4H-SiC, H–O defect pair (H_i–O_C), 4H polytype, charge 0, spin 1/2, on the quasi-cubic site of C, about C1 symmetry, nucleus: Si with 4 C at 1.86 to 1.89 Å, 2.93 Å from the atom with the most spin by PBEsol on HSE06 geometries (remark: this charge is never the stable one; the isotropic part lacks core polarization) → ²⁹Si isotropic hyperfine coupling constant -17.3 MHz, anisotropic ²⁹Si hyperfine constant b (A∥ = a + 2b) -2.06 MHz
diamond cubic Si (Fd-3m), S–Al defect pair (S_Si–Al_Si), charge 0, spin 1/2, about Cs symmetry, nucleus: Si with 3 Si at 2.32 Å, with the most spin by DD-PBE0 on HSE06 geometries (remark: the isotropic part lacks core polarization) → ²⁹Si isotropic hyperfine coupling constant -108 MHz, anisotropic ²⁹Si hyperfine constant b (A∥ = a + 2b) -36.2 MHz
α-quartz SiO2, Li–vacancy defect pair (Li_i–v_Si), charge -2, spin 1/2, about C1 symmetry, nucleus: Si with 4 O at 1.60 to 1.64 Å, 1.6 Å from the atom with the most spin by hybrid DFT (HSE06) (remark: HSE06, which gave the structure, may spread the hole too far; the isotropic part lacks core polarization) → ²⁹Si isotropic hyperfine coupling constant 30.7 MHz, anisotropic ²⁹Si hyperfine constant b (A∥ = a + 2b) 1.30 MHz
β-Si3N4 (P6_3/m), Au interstitial (Au_i), charge 0, spin 1/2, about C3h symmetry, nucleus: Si with 4 N at 1.73 to 1.74 Å, 3.96 Å from the atom with the most spin, mean of 6 alike by PBEsol on HSE06 geometries (remark: the isotropic part lacks core polarization) → ²⁹Si isotropic hyperfine coupling constant 0.17 MHz, anisotropic ²⁹Si hyperfine constant b (A∥ = a + 2b) -0.28 MHz